1. BaHf$_{3}$O$_{6}$ [P4/mmm, no. 123], lattice fixed to that of BaTi$_{3}$O$_{6}$: DFT-PBEsol electronic density of states near the Fermi level (within about 0.2 eV) 0.453 states/eV per atom
2. Na$_{3}$VS$_{2}$O$_{9}$ [P2$_{1}$/m, no. 11]: PBE+U unit-cell edge length a 6.536 Å, lattice parameter b 6.616 Å, c lattice constant 9.454 Å, β (conventional cell) 109.5 degrees
3. LiSbSe2 [Cm]: MACE-MPA-0+D3(BJ) (machine-learned potential) Hill shear modulus 18.61 GPa, Young's modulus (Voigt–Reuss–Hill average) 48.13 GPa, Hill-averaged Poisson ratio 0.293, aggregate compressional wave velocity V$_{P}$ 3.486 km s⁻¹, transverse acoustic velocity v$_{T}$ in polycrystalline form 1.886 km s⁻¹, θ$_{D}$ from elastic constants 221.2 K
4. Al2Pb [I4/mmm]: DFT-r2SCAN enthalpy of formation 0.28 eV atom⁻¹
5. Cu$_{2}$ZrP$_{2}$ [P$\bar{3}$m1, no. 164], -1.2% [0001] uniaxial strain: DFT-PBEsol (remark: doubtful) σ (uniaxial, tension positive) -2.040 GPa
6. FePt$_{3}$Pd$_{2}$ [Pmmm, no. 47]: MACE-MPA-0 (machine-learned potential) (remark: without LO-TO splitting) maximum zone-center phonon frequency (no LO-TO splitting) 196 1/cm
7. BaSnZr2O6 [Pmm2], -3.6% biaxial strain in the (010) plane: HSE06@PBE calculated direct gap E$_{g}$,dir 4.050 eV
8. KNaBi2Hf4O12 [Pmm2], -0.5% biaxial strain in the (100) plane: DFT-PBEsol unit-cell edge length a 5.753 Å, lattice parameter b 8.167 Å, c lattice constant 5.860 Å, density ρ 8.359 g/cm^3, average nearest-neighbour interatomic distance 2.098 Å, d$_{min}$(O–first shell) 1.995 Å
9. In$_{5}$BSbPAs$_{4}$ [Pm, no. 6]: DFT-PBEsol volume per atom 26.4 Å^3/atom
10. PbSi$_{2}$N$_{4}$ [Pm, no. 6], under an applied pressure of 10 GPa: HSE06@PBE calculated VBM–CBM gap 1.78 eV
11. YScLa$_{2}$O$_{6}$ [P2$_{1}$/c, no. 14]: DFT-PBEsol mean La-site bond distance (CN = 4) 2.402 Å
12. ordered In$_{0.5}$Sc$_{0.25}$Al$_{0.25}$N [Pm, no. 6]: PET-OMat-S (machine-learned potential) volume per atom 14.2 Å^3/atom
13. Pb4SnSe5 [I4/mmm], -1% biaxial strain in the (001) plane: DFT-PBE ε$_{⊥}$ (normal to the (001) plane) 0.205 %
14. FePtCo$_{6}$ [P4/mmm, no. 123]: EAM (force field) lowest q = 0 optical phonon frequency ν$_{opt}$ (minus sign if imaginary) 113.7 1/cm
15. Y$_{3}$Sc$_{4}$GaN$_{8}$ [Pmmm, no. 47], -1% [100] uniaxial strain: PET-MAD-S 1.6 (machine-learned potential) strain energy per atom 1.235 meV atom⁻¹, σ (uniaxial, tension positive) -3.207 GPa
16. ordered Sn$_{0.25}$Ge$_{0.75}$Se$_{0.75}$Te$_{0.25}$ [Pm, no. 6], +1.5% [010] uniaxial strain: rev-vdW-DF2 volume per atom 25.8 Å^3/atom
17. WMoSe4, sheet, -1% biaxial strain in its plane: DFT-HSE06 conduction band minimum below the vacuum level 3.54 eV
18. YRh2Si2 [I4/mmm], at 2 GPa: MACE-MPA-0 (machine-learned potential) (remark: without LO-TO splitting) maximum zone-center phonon frequency (no LO-TO splitting) 430 1/cm
19. ordered Sn$_{0.25}$Si$_{0.75}$ [P$\bar{4}$m2, no. 115]: DFT-HSE06 calculated VBM–CBM gap 0.74 eV
20. CrMoN2 [P-3m1], +2.4% biaxial strain in the (0001) plane: DFT-PBE (remark: doubtful) electronic density of states near the Fermi level (within about 0.2 eV) 0.729 states/eV per atom, Fermi-surface average of v$_{F}$ 3.987 10⁵ m/s, strain energy per atom 20.12 meV atom⁻¹, average of the two in-plane principal stresses (tension taken as positive) 14.13 GPa
21. CuSn$_{4}$ [Ccce, no. 68]: SCAN (remark: doubtful: it includes the strain energy of another functional's geometry) enthalpy of formation 0.09 eV atom⁻¹
22. PdMnSi [P$\bar{6}$2m, no. 189], lattice fixed to that of NbMnSi: r2SCAN+rVV10 magnetic moment 1.02 μ_B/atom
23. LiSr$_{4}$Mg [I422, no. 97]: optB88-vdW calculated VBM–CBM gap 0.00 eV
24. MoReS$_{2}$Te$_{2}$ [P$\bar{6}$m2, no. 187]: revPBE electronic density of states near the Fermi level (within about 0.2 eV) 0.444 states/eV per atom
25. Ge5Si3 [P3m1], -2.4% uniaxial strain along [0001]: Tersoff (force field) strain energy per atom 6.330 meV atom⁻¹, σ (uniaxial, tension positive) -3.919 GPa
26. Mg$_{5}$ZnO$_{6}$ [C2/m, no. 12], +1.5% [001]/[010] shear strain: PBEsol+U electron effective mass m* 0.33 m0
27. CuBiF$_{4}$ [R$\bar{3}$m, no. 166]: SevenNet-0 (machine-learned potential) (remark: without LO-TO splitting) maximum zone-center phonon frequency (no LO-TO splitting) 382 1/cm
28. ZnO [P4/nmm, no. 129]: r2SCAN+rVV10 (remark: doubtful) electronic density of states near the Fermi level (within about 0.2 eV) 0.026 states/eV per atom
29. CsO3Cl [Pnma], +1.2% biaxial strain in the (001) plane: DFT-PBEsol directional harmonic mean hole mass ⟨1/m$_{h}$*⟩⁻¹ 4.728 m0, strain energy per atom -0.012 meV atom⁻¹, average of the two in-plane principal stresses (tension taken as positive) 0.127 GPa
30. ordered In$_{0.75}$Ga$_{0.25}$Te$_{0.5}$Se$_{0.5}$ [F222, no. 22], biaxially strained by +1.5% in the (100) plane: DFT-PBE unit-cell edge length a 6.989 Å, lattice parameter b 11.83 Å, c lattice constant 11.94 Å, density ρ 5.569 g/cm^3, average nearest-neighbour interatomic distance 2.909 Å, d$_{min}$(Te–first shell) 2.841 Å
31. ordered Zn$_{0.5}$Hg$_{0.5}$S [P4/mmm, no. 123]: PET-MAD-S 1.6 (machine-learned potential) enthalpy of formation -0.32 eV atom⁻¹
32. MoV$_{3}$O$_{8}$ [Cm, no. 8], under an applied pressure of 6 GPa: SevenNet-0 (machine-learned potential) volume per atom 12.0 Å^3/atom